Calculated properties

* Cu9Ag in Pmmm: DFT (r2SCAN) formation energy 0.04 eV/atom